First-principles data

Calculations on the point defect Ptᵢ in t-Te with r2SCAN+rVV10 yield a nearest-neighbor Pt-Te distance (charge state 0) of 2.54 Å.